Calculations on the (100) surface of Ni7Al [I4/mmm] (3.5 Å film) with PBEsol yield a surface energy of 2.57 J/m^2.